Formula & System & Functional & Remark & Result \\
\hline
the reaction HCHO* → HCO* + H* on Rh(111) precovered with 11.9 F per nm² & 1.01 nm² cell & RPBE//rev-vdW-DF2 & the barrier may be too high, as the path starts above the reactants' lowest state; any barrier to entering the layer is left out; only an estimate, as no saddle converged & transition-state energy referenced to the vapor-phase reactant 1.26 eV \\
the reaction CH3CH(CH3)OH* → CH3CH(CH3)O* + H* on Ir(111) precovered with 7.8 Cl per nm² & 1.03 nm² cell & rev-vdW-DF2 & this method missed its lab check on clean surfaces' barriers; the barrier may be too high, as the path starts above the reactants' lowest state; the search may have missed a lower arrangement of the layer & transition-state energy referenced to the vapor-phase reactant 0.80 eV; transition-state destabilisation relative to the clean surface, both energies referenced to the gas (positive = less stable) 0.95 eV \\
the reaction Cu(hfac)(cod)* → Cu(cyclo[CCH2CH2CHCHCH2CH2CH])(hfac)* + H* on Al-terminated θ-CuAl2(001) precovered with 21.9 Cu per nm² & 1.83 nm² cell, cod: 1,5-cyclooctadiene, hfac: hexafluoroacetylacetonate & rev-vdW-DF2 & this method missed its lab check on clean surfaces' barriers; the surface itself rearranges; counts from the reactant's rearranged layer; the layer is metastable & transition-state energy referenced to the vapor-phase reactant -1.18 eV \\
reaction AlCl3* → AlCl2* + Cl* on Al-terminated γ-TiAl(110) precovered with 4.4 N(CH3)2 per nm² & slab cell with a surface area of 1.37 nm² & r2SCAN+rVV10//rev-vdW-DF2 & the same calculation in rev-vdW-DF2 missed its lab check on clean surfaces' barriers; the saddle has no imaginary mode on a rigid slab; the layer rearranges into a higher form than its reference, and a lower one may exist; any barrier to entering the layer is left out; the slab's lower magnetic state isn't used & transition-state energy referenced to the vapor-phase reactant -0.84 eV \\
the reaction SiCl4* → SiCl3* + Cl* on Co/Si-terminated CoSi(100) precovered with 3.4 CO per nm² & 1.17 nm² cell & r2SCAN+rVV10//rev-vdW-DF2 & the same calculation in rev-vdW-DF2 missed its lab check on clean surfaces' barriers; any barrier to entering the layer is left out; DFT didn't follow the whole path; the slab's lower magnetic state isn't used & transition-state energy referenced to the vapor-phase reactant -0.39 eV \\
reaction Ru(Me-amd)2(CO)2* → Ru(CH3NC(CH3)NCH2)(Me-amd)(CO)2* + H* on Ru(0001) precovered with 23.9 B per nm² & 1.59 nm² cell, Me-amd: N,N'-dimethylacetamidinate & optB88-vdW//rev-vdW-DF2 & the same calculation in rev-vdW-DF2 missed its lab check on clean surfaces' barriers; the saddle has no imaginary mode on a rigid slab; the surface itself rearranges; the search may have missed a lower arrangement of the layer & transition-state energy referenced to the vapor-phase reactant -2.03 eV \\
dissociation of adsorbed MoO$_{2}$Br$_{2}$ into adsorbed MoO$_{2}$Br and Br on the O-covered, Si-terminated Mo$_{3}$Si(110) surface (11.8 O nm⁻²) & slab cell with a surface area of 1.35 nm² & RPBE//rev-vdW-DF2 & the layer has a lower arrangement that the search missed; the saddle has no imaginary mode on a rigid slab; the surface itself rearranges; the layer rearranges into a higher form than its reference, and a lower one may exist; any barrier to entering the layer is left out & transition-state energy referenced to the vapor-phase reactant 0.49 eV \\
reaction Sc(Me-amd)Cp2* → Sc(CH3NC(CH3)NCH2)Cp2* + H* on Al/Sc-terminated Al3Sc(111) precovered with 2.5 CH3CH(CH2)CH3 per nm² & 2.03 nm² cell, Me-amd: N,N'-dimethylacetamidinate & rev-vdW-DF2 & this method missed its lab check on clean surfaces' barriers; any barrier to entering the layer is left out & transition-state energy referenced to the vapor-phase reactant 0.01 eV \\
fragmentation SiI$_{3}$OCH$_{3}$(a) → CH$_{3}$O(a) + SiI$_{3}$(a) on (210)-oriented HfSi with silicon termination (axis convention b < c < a) & - & rev-vdW-DF2 & this method missed its lab check; the path may rise further; it probably has a faster way to split; only an estimate, as no saddle converged & transition-state energy referenced to the vapor-phase reactant -2.52 eV \\
reaction Ni(CH2CHCH2)(Cp)* → Ni(cyclo[CCHCHCHCH])(CH2CHCH2)* + H* on Ni/Si-terminated NiSi(111) precovered with 3.5 CH3 per nm² & slab cell with a surface area of 1.16 nm² & rev-vdW-DF2 & this method missed its lab check on clean surfaces' barriers; the barrier may be far too high, as the path may not begin at the reactant's lowest pose; the layer rearranges into a higher form than its reference, and a lower one may exist & transition-state energy referenced to the vapor-phase reactant 0.02 eV \\
reaction SiH$_{2}$I$_{2}$* → SiHI$_{2}$* + H* on Si-terminated NbSi$_{2}$(10-12) precovered with 7.8 CH$_{3}$O per nm² & slab cell with a surface area of 1.53 nm² & RPBE//rev-vdW-DF2 & the barrier may be too high, as the path starts above the reactants' lowest state; the surface itself rearranges; the layer rearranges into a higher form than its reference, and a lower one may exist; the barrier may be too low, as DFT didn't follow the whole path & transition-state energy referenced to the vapor-phase reactant 2.33 eV \\
loss of one Cl from adsorbed Mo((CH$_{3}$)$_{3}$CN)2Cl$_{2}$ to give adsorbed Mo((CH$_{3}$)$_{3}$CN)2Cl and an adsorbed Cl atom on Mo(110) carrying 11.4 Si per nm² & slab cell with a surface area of 1.75 nm² & optB88-vdW//rev-vdW-DF2 & the same calculation in rev-vdW-DF2 missed its lab check on clean surfaces' barriers; the surface itself rearranges & transition-state energy referenced to the vapor-phase reactant -2.27 eV \\
the reaction ScCp3* → ScCp2* + (Cp)* on Sc/Si-terminated ScSi(010) (axes c < a < b) & - & optB88-vdW//rev-vdW-DF2 & the same calculation in rev-vdW-DF2 missed its lab check; only an estimate, as no saddle converged & transition-state energy referenced to the vapor-phase reactant -2.07 eV \\
SiH$_{4}$* dissociation to SiH$_{3}$* and H* on CH$_{3}$-precovered (10.3 nm⁻²), Si-terminated C54-TiSi$_{2}$(111) & slab cell with a surface area of 1.36 nm² & r2SCAN+rVV10//rev-vdW-DF2 & the same calculation in rev-vdW-DF2 missed its lab check on clean surfaces' barriers; the layer has a lower arrangement that the search missed; the surface itself rearranges; may include a further rebuilding of the surface & transition-state energy referenced to the vapor-phase reactant 0.53 eV \\
the reaction CH3CCH* → CH3CC* + H* on Al/Ni-terminated NiAl(110) precovered with 5.3 Al(CH3) per nm² & 0.94 nm² cell & r2SCAN+rVV10//rev-vdW-DF2 & the same calculation in rev-vdW-DF2 missed its lab check on clean surfaces' barriers; the layer rearranges into a higher form than its reference, and a lower one may exist; any barrier to entering the layer is left out & transition-state energy referenced to the vapor-phase reactant -0.38 eV \\
reaction Co(iPr-dad)2* → Co(CH3CH(CH3)NCHCNCH(CH3)CH3)(iPr-dad)* + H* on Si-terminated CoSi2(111) precovered with 2.0 N(CH3)2 per nm² & 1.49 nm² cell, iPr-dad: 1,4-diisopropyl-1,4-diazabutadiene & r2SCAN+rVV10//rev-vdW-DF2 & the same calculation in rev-vdW-DF2 missed its lab check on clean surfaces' barriers; the barrier may be too high, as the path starts above the reactants' lowest state; any barrier to entering the layer is left out & transition-state energy referenced to the vapor-phase reactant -0.17 eV \\